hexagonal FeGe [P6/mmm], ferromagnetic | WC | density of electronic states g(E) within roughly 0.4 eV on either side of the Fermi level 0.840 states/eV per atom | spin polarization near EF -49.24 % | largest single-site spin moment (m_max) 1.414 μB [experimental value: FeGe (hexagonal, P6/mmm): ordered moment 1.7 μB (for Fe, neutron diffraction)]
Zn₃S₂Se [P3m1] | PBEsol | wavenumber of the lowest-lying optical phonon at the Brillouin zone centre (negative if imaginary) 33.03 cm^-1 | average high-frequency dielectric constant 6.526 | zero-frequency electronic refractive index (directional average) 2.555
AlIn₂Cu₃O₆ [C2/m], 6 GPa | PBE (remark: doubtful: the result may have an error that comes from the set-up or the analysis) | first-shell O bond distance (max.) 2.173 Å
CuNiFeCr [P4mm] | MACE-MPA-0 (machine-learned potential) (remark: without LO-TO splitting) | highest optical phonon frequency at Γ 253 cm^-1